Calculated properties

* Sn2AsPCl2 (Pm), sheet, 2 layers: LDA calculated E_g 0.23 eV
* SnGeN2 (Ima2), (010) surface, 7.7 Å film: HSE06@PBE calculated E_g 1.88 eV